Computed values

compound & functional & remark & result \\
\hline
a-InSnMgOx (In:Sn:Mg = 66:20:14) & r²SCAN+rVV10 & a learned potential made the glass & density 6.516 g/cm³; Young's modulus 109.635 GPa; mean coordination of the cations 5.671; mean bond length 2.127 Å; formation energy -1.899 eV/atom \\
a-SiLaTiBOx (Si:La:Ti:B = 55:30:10:5) & r²SCAN+rVV10 & a learned potential made the glass & density 3.83 g/cm³ \\
a-HfZrTiSrOx (Hf:Zr:Ti:Sr = 68:19:7:6) & r²SCAN+rVV10 & a learned potential made the glass & density 8.153 g/cm³; Young's modulus 137.619 GPa; mean coordination of the cations 6.473; mean bond length 2.141 Å; formation energy -3.676 eV/atom \\
a-HfBaAlOx (Hf:Ba:Al = 66:18:16) & r²SCAN+rVV10 & a learned potential made the glass & density 7.70 g/cm³ \\